Simulation summary

Q: What does PBEsol give for a neutral titanium vacancy defect (Vac$_\text{Ti}$) (site 2 of 2) in hexagonal PbHgTi$_{4}$C$_{2}$ (P$\bar{6}$m2, #187) (32 atoms/cell)?
A: The mean radial displacement of the defect's first coordination shell (positive outward) is 0.094 Å and the largest displacement magnitude among host-lattice atoms is 0.098 Å.

Task: estimate the r2SCAN+D3(BJ) result for a neutral phosphorus vacancy defect (Vac$_\text{P}$) in monoclinic AlB$_{2}$N$_{2}$P (Cm, #8) (36 atoms/cell).
Answer: mean radial displacement of the defect's first coordination shell (positive outward) -0.094 Å and largest displacement magnitude among host-lattice atoms 0.585 Å